Calculated properties

DFT-r2SCAN predicts that orthorhombic Ti₄Ru₂Fe₄Ir₂Zn₃Ga (Fmm2, No. 42) (pressure: 6 GPa) has a total magnetic moment per atom of 0.32 Bohr magnetons per atom.